GdPd3(111) (No. 221), 9.4 Å film | DFT-PBEsol | surface energy 1.51 J/m2
ordered Ge0.5Si0.5O2(100) (No. 65), 6.1 Å film | HSE06@PBE | ionization energy 9.59 eV
Ta3Mo3N4(110) (No. 99), 4.3 Å film | r²SCAN+rVV10 | density of states within about 0.2 eV of the Fermi level 0.847 states/eV per atom
Ga3AsSb2 (P3m1), neutral As-on-Sb antisite (site 1 of 2), under +3% of biaxial strain in the (0001) plane ({111} on the underlying cubic axes), 24-atom cell, from the pure elements | MACE-MPA-0 (machine-learned potential) | formation energy -0.28 eV
iron(II) sulfide, nanosheet | DFT-HSE06 (remark: doubtful: this k-mesh is coarse for a metal) | work function 4.85 eV
IrAgSi2(100) (No. 31), 5.4 Å film | DFT-PBEsol | surface energy 1.50 J/m2
AgInAsI (R3m), (11-20) surface, 4.3 Å film | PET-OMat-S+D3(BJ) (machine-learned potential) | surface energy 0.37 J/m2
ordered CdS0.5Se0.5(11-20) (No. 156), 8.4 Å film | DFT-PBEsol | mean distance to the nearest neighbour 2.510 Å | distance between the film's outermost nuclei 6.954 Å | shortest distance between two atoms 2.450 Å
ordered AlAs0.4Sb0.6(100) (No. 119), 8.5 Å film | DFT-PBEsol | ionization energy 4.92 eV
hafnium disulfide, Sb incorporated on the S sublattice in a sheet, 7.14% Sb | DFT-PBE (remark: doubtful) | net spin moment of the cell 1 μB
K2Au3(100) (No. 71), 4.8 Å film | DFT-PBEsol | surface energy 0.48 J/m2
TaNbC (No. 156), neutral vacancy on the Ta sublattice, 27-atom cell, from the pure elements | DFT-r2SCAN | formation energy 5.08 eV